cubic Co3 O4 [#227] was studied in r2SCAN, where its net magnetic moment μ equals 0.95 Bohr magnetons per atom.